crystal; case; theory; remark; log_10 k(100 °C) for barrier crossing by the adsorbed reactant (k in s⁻¹); log_10 k(200 °C) for barrier crossing by the adsorbed reactant (k in s⁻¹); log_10 k(300 °C) for barrier crossing by the adsorbed reactant (k in s⁻¹); log_10 k(400 °C) for barrier crossing by the adsorbed reactant (k in s⁻¹)
α-cristobalite SiO2(101) with 4.9 single silanols per nm²; reaction O-H* + GeCl4 + pyridine → O-GeCl3* + pyridine·HCl (first ligand exchange), 1.63 nm² cell; transition-state theory on HSE06-D3(BJ)//r²SCAN+rVV10 with a ωB97M-V cluster correction; "r2SCAN+rVV10 missed its lab check on barriers; the products lie above the transition state"; 5.4; 6.7; 7.5; 8.1